C dangling bond back-bonded to three Si atoms near the SiO2/4H-SiC(11-20) interface, 0.8 Å into the 4H-SiC from interface 2, total charge 0, reaction: C• + H2 → C-H + H
functional: DFT-HSE06
remark: one path at one site in one model; this method missed its lab check
initial-state energy relative to the isolated neutral dangling bond and gas-phase H2: 0.12 eV
saddle-point energy relative to the neutral dangling bond and H2 at infinite separation: 0.99 eV
energy of the final state with respect to the neutral dangling bond plus free H2: 0.31 eV
reaction energy at infinite separation of reactants and products: 0.21 eV